## Sr5Pb3 (I4/mmm)
DFT-r2SCAN results
calculated E_g: 0.0 eV

## AlN (aluminium nitride), (0001) biaxial strain, ε_∥ = +2%, ε_⊥ = 0
HSE06@PBE results
calculated E_g: 5.0 eV
expt.: unstrained AlN (P63mc): band gap = 6.1 eV